La₂PNSe₄ (P2₁) was studied in r²SCAN+rVV10, where its E_f equals -1.53 eV atom⁻¹.

Within r²SCAN+U, Fe₂P₂O₇Cl₂ (P3̄) is found to have an E_f of -1.96 eV atom⁻¹.

ScY₃P₄ (R3̄m) was studied in DFT-r2SCAN, where its E_f equals -1.81 eV atom⁻¹.

CrFeMnLaN₄ (P1) was studied in DFT-r2SCAN, where its E_f equals -0.78 eV atom⁻¹.

Within DFT-r2SCAN, Ru₃Co (P3̄m1) is found to have an E_f of 0.07 eV atom⁻¹.

In experiments on MgSe (rocksalt, Fm-3m), the formation enthalpy is -272.3 kJ/mol, or -1.411 eV/atom (298 K). MgSe (P4/nmm) was studied in DFT-r2SCAN, where its E_f equals -1.32 eV atom⁻¹.

Ta₂Hf₂MgC₂ (Cm) was studied in DFT-r2SCAN, where its E_f equals -0.60 eV atom⁻¹.

Sr3YAs3 (R3c) (no spin) was studied in DFT-r2SCAN, where its E_f equals -1.48 eV atom⁻¹.